Simulation summary

Crystal	Functional	Distance to the next valence band [eV]
chalcopyrite zinc germanium nitride	r2SCAN	0.09